The reaction Hf-O + HBr → Hf-Br + H-O of one molecule with one Hf-O bond in Hf2Si2O5N2 (amorphous) (at one 2.02 Å bond picked for a low transition state, with the attacked Hf bonded to 3 O and 2 N, and the leaving O to 1 Si and 1 Hf at an angle of 104° to the bond) was studied in PBE0-D3(BJ) on r2SCAN+rVV10 geometries (remark: not checked against measurements; a learned potential made the glass; the search is unsure in glasses with a metal), where its reactant complex energy with respect to the isolated molecule and the empty glass equals 0.34 eV.
Within PBE0-D3(BJ) on r2SCAN+rVV10 geometries, the reaction Si-C + HBr → Si-Br + H-C of one molecule with one Si-C bond in hydrogenated amorphous silicon carbide (SiC:H) with 42% H (modelled as Si40C44H60) (at one 1.88 Å bond picked as typical, with the attacked Si bonded to 3 C and 1 Si, and the leaving C to 2 H and 2 Si at angles of 101°, 113° and 116° to the bond) (remark: not checked against measurements; the glass is a bond-switching model) is found to have a reactant complex energy with respect to the isolated molecule and the empty glass of 1.42 eV.
Within PBE0-D3(BJ) on r2SCAN+rVV10 geometries, the reaction Ti-O + H2 → Ti-H + H-O of one molecule with one Ti-O bond in amorphous SrTiO3 (at one 1.99 Å bond picked as typical, with the attacked Ti bonded to 5 O, and the leaving O to 2 Ti and 2 Sr at angles of 86°, 97° and 101° to the bond) (remark: not checked against measurements; a learned potential made the glass; the search is unsure in glasses with a metal) is found to have a reactant complex energy with respect to the isolated molecule and the empty glass of 0.48 eV.
Within PBE0-D3(BJ) on r2SCAN+rVV10 geometries, the reaction Si-O + H2S → Si-SH + H-O of one molecule with one Si-O bond in non-crystalline SiOCN with 11 atom % H (represented by Si40O40N18C10H14) (single representative site, bond length 1.66 Å, bond angle 120° at the leaving O, nearest neighbors 2 O, 1 N and 1 C for the attacked Si and 2 Si for the leaving O) (remark: not checked against measurements; the glass is a bond-switching model) is found to have a reactant complex energy with respect to the isolated molecule and the empty glass of -0.05 eV.